First-principles data

Formula & System & Functional & Remark & Fermi-referenced Rh 3d5/2 XPS binding energy calibrated to a single measured peak [eV] & Rh 3d5/2 chemical shift referenced to the substrate's own Rh 3d5/2 line [eV] \\
\hline
bare (111)-oriented rhodium surface & surface Rh atom (bonded to 9 Rh, and to Si of the adsorbate; level with the adsorbate-free surface's top heavy atom; one of 2 alike) beside reacted SiBr4 (split into BrSi (on Rh) and 3 × Br (on Rh)), coverage 1.01 per nm² & RPBE ΔSCF on r²SCAN+rVV10 geometries & its lab check passed, but had no case like this; other products may be lower & 306.95 & -0.27 \\